formula  case  method  remark  result
Langmuir–Hinshelwood reaction between TiCl$_{2}$* and H* giving TiCl* and HCl* on Si-terminated TiSi(210) (axis convention b < c < a)  -  rev-vdW-DF2  this method puts whole depositions too far uphill  reaction energy for separately adsorbed reactants and products 2.37 eV
CoCl$_{2}$* → CoCl* + Cl* on Co/Si-terminated CoSi(100)  -  r2SCAN+rVV10//rev-vdW-DF2  this method puts whole depositions too far uphill; the energy of spin polarization is rev-vdW-DF2's; the slab's lower magnetic state isn't used  reaction energy for separately adsorbed reactants and products 0.59 eV
amorphous SiO2 with 4.1 OH per nm²  reaction [C4H10O3P]* + Ru(tmm)(CO)3 → [C4H10O3P]Ru(tmm)(CO)2* + CO (Ru(tmm)(CO)3 = tricarbonyl(trimethylenemethane)ruthenium) at a full inhibitor layer of butylphosphonic acid (bound by BuPO3H2 + OH* → PC4H10O3* + H2O; 3.4 per nm²), less one molecule per cell,, 1.45 nm² cell  optB88-vdW//r2SCAN+rVV10  not checked against measurements; one patch of a glass that a learned potential made; the slab has a lower form  reaction energy from the separated reactants to the adsorbed products 0.25 eV; overall reaction energy, separated reactants to separated products 0.55 eV
the reaction CF2O* → CFO* + F* on Ir(211)  -  r2SCAN+rVV10//rev-vdW-DF2  not checked against measurements  reaction energy for separately adsorbed reactants and products -1.23 eV
the reaction CH3NC(CH3)NCH2* + O* → CH3NC(CH3)NCH* + OH* on Ru(10-15)  -  r2SCAN+rVV10//rev-vdW-DF2  not checked against measurements  reaction energy for separately adsorbed reactants and products 0.34 eV
amorphous WO$_{3}$ surface bearing 4.1 OH groups per square nanometer, a model of the native oxide on W metal  reaction C4H9S* + H2O → BuSH + OH* at a full inhibitor layer of butanethiol (bound by BuSH + OH* → C4H9S* + H2O; 4.1 per nm²), 1.46 nm² cell  HSE06-D3(BJ)//r2SCAN+rVV10  r2SCAN+rVV10 missed its lab check on layers' densities and losses; one patch of a glass that a learned potential made  reaction energy from the separated reactants to the adsorbed products -0.35 eV; overall reaction energy, separated reactants to separated products 0.11 eV; by-product desorption energy 0.46 eV
O-covered TiN(111) (1 ML O in the sites the next N layer would occupy), 1/3 of the O carrying H  reaction O-H* + MoO2Br2 → O-MoO2Br* + HBr, 0.93 nm² cell  optB88-vdW//r2SCAN+rVV10  not checked against measurements; a structure isn't fully relaxed  reaction energy from the separated reactants to the adsorbed products -0.37 eV; overall reaction energy, separated reactants to separated products -0.32 eV; by-product desorption energy 0.06 eV
CH$_{3}$C(CH$_{2}$)N* + O* -> CH$_{3}$C(CH)N* + OH* on Mo (321)  -  rev-vdW-DF2  not checked against measurements  reaction energy for separately adsorbed reactants and products 0.23 eV
a-Si$_{3}$N$_{4}$ with 4.3 F/nm² and 4.3 NH/nm²  reaction Mo(CO)6 → MoC6O6* (in which the surface's Si-N bond parts), 1.16 nm² cell  ωB97M-V//r2SCAN+rVV10  not checked against measurements; its edge-sharing tetrahedra may be unusually reactive; one patch of a glass that a learned potential made; the slab has a lower form  reaction energy from the separated reactants to the adsorbed products -0.24 eV
non-crystalline SiC hydrogenated to 42 at.% H (cell formula Si$_{40}$C$_{44}$H$_{60}$)  reaction Si-H + NH3 → Si-NH2 + H2 of one molecule with one Si-H bond, at one 1.48 Å bond picked as typical, with the attacked Si bonded to 1 H, 1 C and 2 Si, and the leaving H to 1 Si  PBE0-D3(BJ) on r2SCAN+rVV10 geometries  the same calculation in r2SCAN+rVV10 missed its lab check on reaction energies; the glass is a bond-switching model  final-state energy relative to the free reactant molecule and pristine glass (by-product in the gas phase, negative if exoergic) 0.33 eV
the reaction CH3NCCH2* → CH2CNCH2* + H* on Si-terminated IrSi(011) (axes b < a < c)  -  optB88-vdW//rev-vdW-DF2  not checked against measurements  reaction energy for separately adsorbed reactants and products 0.84 eV
clean (010) surface of orthorhombic NiSi (Pnma, b < a and b < c)  reaction H2 → H* + H*, 1.13 nm² cell  RPBE//r2SCAN+rVV10  not checked against measurements; the slab has a lower form  reaction energy from the separated reactants to the adsorbed products 0.26 eV
MoSi$_{2}$(10$\bar{1}$1) surface reaction SiClI$_{2}$* → SiI$_{2}$* + Cl* (hexagonal crystal structure, Si-terminated slab)  -  rev-vdW-DF2  not checked against measurements; the surface itself rearranges  reaction energy for separately adsorbed reactants and products -0.74 eV
cleavage of hydrogen from surface-bound SiH$_{2}$Cl, with SiHCl and H both staying adsorbed, on Mo$_{5}$Si$_{3}$(110) terminated by silicon  -  RPBE//rev-vdW-DF2  not checked against measurements  reaction energy for separately adsorbed reactants and products -0.05 eV
reaction (Cp)* → cyclo[CCHCHCHCH]* + H* on Al-terminated γ-TiAl(110)  -  rev-vdW-DF2  not checked against measurements  reaction energy for separately adsorbed reactants and products -0.07 eV
CH$_{3}$CCHC* → CH$_{2}$CCHC* + H* on Co/Si-terminated CoSi$_{2}$(110)  -  optB88-vdW//rev-vdW-DF2  not checked against measurements  reaction energy for separately adsorbed reactants and products 0.33 eV
otherwise H-covered Si(001)-2×1, with its top three layers of Ge  reaction Cl* + H* → HCl(g) (recombinative desorption) at neighbouring atoms of two dimers in one row (Ge-Cl and Ge-H), 2.36 nm² cell  HSE06-D3(BJ)//r2SCAN+rVV10 with a ωB97M-V cluster correction  not checked against measurements  reaction energy to the separated products 2.47 eV
surface-fluorinated α-Al$_{2}$O$_{3}$(0001), 15.3 F nm⁻²  ligand transfer F* + AlCl(CH3)2 → Cl* + AlF(CH3)2, which hands Cl to a top Al atom (originally bonded to 3 O and 3 F; already with 2 Cl in place of as many F), 1.37 nm² cell  HSE06-D3(BJ)//r2SCAN+rVV10  not checked against measurements; a surface atom is also pulled from its site; the product has a lower form  overall reaction energy, separated reactants to separated products 1.78 eV; E$_{des}$ of the gaseous product 1.64 eV
dissociation of adsorbed CH$_{3}$CH$_{2}$CH into adsorbed CH$_{3}$CH$_{2}$C and H on Mo/N-terminated β-Mo$_{2}$N(001)  -  r2SCAN+rVV10//rev-vdW-DF2  not checked against measurements  reaction energy for separately adsorbed reactants and products -0.58 eV
cleavage of hydrogen from surface-bound H$_{2}$O, with OH and H both staying adsorbed, on Mo$_{3}$Si(110) terminated by silicon  -  r2SCAN+rVV10//rev-vdW-DF2  not checked against measurements  reaction energy for separately adsorbed reactants and products -0.27 eV
hydroxylated monoclinic ZrO$_{2}$ ($\bar{1}$11) surface with a bridging OH density of 4.5 nm⁻²  reaction O-[C3H9Si]* + MoCl5 → O-MoCl4* + [C3H9Si]Cl at a full inhibitor layer of (dimethylamino)trimethylsilane (bound by SiMe3(NMe2) + H* → SiC3H9* + C2H7N; 3.0 per nm²), less one molecule per cell,, 1.33 nm² cell  HSE06-D3(BJ)//r2SCAN+rVV10  not checked against measurements; other bonds change too  reaction energy from the separated reactants to the adsorbed products -3.34 eV; overall reaction energy, separated reactants to separated products -2.58 eV
OH-terminated amorphous HfO$_{2}$ (6.7 OH nm⁻²)  reaction [C5H7O2]* + HfCp2Me2 → Me* + [C5H7O2]Hf(C5H5)2Me* (HfCp2Me2 = bis(cyclopentadienyl)dimethylhafnium) at a full inhibitor layer of acetylacetone (enol) (bound by Hacac + OH* → C5H7O2* + H2O; 3.3 per nm²), 1.19 nm² cell  optB88-vdW//r2SCAN+rVV10  not checked against measurements; a product has no bond to the surface, and might desorb; one patch of a glass that a learned potential made  reaction energy from the separated reactants to the adsorbed products -0.30 eV
cleavage of adsorbed CHCHC into adsorbed CHCC and one H adatom on the Si-terminated (021) face of TiSi$_{2}$ in the C49 structure (lattice constants ordered a < c < b)  -  rev-vdW-DF2  not checked against measurements  reaction energy for separately adsorbed reactants and products 0.44 eV
Cu (111), bare  reaction Hf(NO3)4 → HfN4O12* (with its ring open) at a full inhibitor layer of acetic acid (bound by AcOH → C2H3O2* + ½ H2; 6.7 per nm²), 1.48 nm² cell  rev-vdW-DF2//r2SCAN+rVV10  not checked against measurements; the inhibitors move aside, over an unknown barrier  reaction energy from the separated reactants to the adsorbed products -0.65 eV